Computed values

r²SCANh run on Zn8GeSi7Sb4As12 (space group P1) finished: total magnetic moment per atom = 0.00 Bohr magnetons per atom
HSEsol run on Rb₂₄PbCd₇I₄₀ (space group I-4m2) finished: total magnetic moment per atom = 0.00 Bohr magnetons per atom
r²SCAN+rVV10 run on orthorhombic zirconium(IV) nitride finished: total magnetic moment per atom = 0.00 Bohr magnetons per atom
DFT-r2SCAN run on LiNd(SeO₄)₂ (space group P-1) (remark: 4f moments left out) finished: total magnetic moment per atom = 0.00 Bohr magnetons per atom
HSEsol run on Ag₁₆HgCd₇Si₈S₃₂ (space group Cm) finished: total magnetic moment per atom = 0.00 Bohr magnetons per atom
DFT-r2SCAN run on Lu₅Pt₃ (space group P6₃/mcm) finished: total magnetic moment per atom = 0.00 Bohr magnetons per atom
r²SCAN+rVV10 run on HgGa₄Sb₄Te (space group R3m) finished: total magnetic moment per atom = 0.00 Bohr magnetons per atom
r²SCANh run on WCd₈Ge₇P₁₆ (space group I-4) finished: total magnetic moment per atom = 0.06 Bohr magnetons per atom
r²SCANh run on CdGaSbTe (space group R3m) finished: total magnetic moment per atom = 0.00 Bohr magnetons per atom
DFT-PBEsol run on PdGa₇Al₈Sb₁₆ (space group P1) finished: total magnetic moment per atom = 0.00 Bohr magnetons per atom
DFT-r2SCAN run on La18Mn8GeSb36 (space group C2) finished: total magnetic moment per atom = 0.00 Bohr magnetons per atom
DFT-r2SCAN run on Tb₂Ir₂Ge (space group C2/c) (remark: 4f moments left out) finished: total magnetic moment per atom = 0.00 Bohr magnetons per atom
vdW-DF3-opt2 run on HgHfS₂ (space group P2/m) finished: total magnetic moment per atom = 0.00 Bohr magnetons per atom
DFT-r2SCAN run on Na₂GeSe₃ (space group P2₁/c) finished: total magnetic moment per atom = 0.00 Bohr magnetons per atom
r²SCAN+rVV10 run on Ca3AsP (space group P21/c) finished: total magnetic moment per atom = 0.00 Bohr magnetons per atom
r²SCAN+rVV10 run on Th₂AgZnSi₂ (space group Pmm2) finished: total magnetic moment per atom = 0.00 Bohr magnetons per atom
DFT (LDA) run on SrGdBi (space group I4/mmm) (remark: the magnetic order is undecided) finished: total magnetic moment per atom = 2.52 Bohr magnetons per atom
DFT-HSE06 run on Bi8In3AlNb4O28 (space group P2/m) finished: total magnetic moment per atom = 0.00 Bohr magnetons per atom
r²SCAN+rVV10 run on Cd₂Si₂As₃P (space group C2) finished: total magnetic moment per atom = 0.00 Bohr magnetons per atom
r²SCAN+rVV10 run on AuIn₁₆Nb₁₅O₄₈ (space group P1) finished: total magnetic moment per atom = 0.00 Bohr magnetons per atom
r²SCAN+rVV10 run on RbNdSe₂ (space group R-3m) (remark: 4f moments left out) finished: total magnetic moment per atom = 0.00 Bohr magnetons per atom
DFT-r2SCAN run on Ti₁₅IrSi₁₆ (space group Cm) finished: total magnetic moment per atom = 0.00 Bohr magnetons per atom
DFT-r2SCAN run on Sc₃Ni₂ (space group R-3) finished: total magnetic moment per atom = 0.00 Bohr magnetons per atom
r²SCAN+rVV10 run on lanthanum diantimonide (LaSb₂) (space group Cmce) finished: total magnetic moment per atom = 0.00 Bohr magnetons per atom